Calculated properties

Task: estimate the r2SCAN+rVV10 result for Pt(MeCp)Me3 adsorbed on hydroxylated wurtzite ZnO(0001), with 5.6 bridging OH per nm² (molecular adsorbate, areal density 0.92 nm⁻²) (remark: partly dissociated, with a bond stretched by over 18%; the slab has an unscreened polarization field; a bond of the surface opens).
Answer: min. d(Pt–O), adsorbate Pt to surface O 2.17 Å, min. d(C–Zn), adsorbate C to surface Zn 2.18 Å, maximum adsorption-induced Pt–C bond length change 1.510 Å, largest change in C-C bond length on adsorption -0.041 Å and maximum adsorption-induced C–H bond length change 0.014 Å